S_Si at the GaP/Si(001) heterointerface, 1.69×10¹⁴ per cm² by HSE06 → segregation energy relative to bulk silicon -0.34 eV